Simulation summary

Calculations on W3Al intermetallic in No. 223 with rSCAN yield an atomic volume of 15 A^3/atom. Calculations on Cd6Se2TeS3 in No. 1 with r²SCAN yield a directionally averaged hole effective mass (harmonic mean) of 0.303 m₀, a GH of 15.92 GPa, a Hill Young's modulus EH of 43.42 GPa, a Poisson's ratio (Voigt–Reuss–Hill average) of 0.364 and an aggregate compressional wave velocity VP of 3.776 km/s.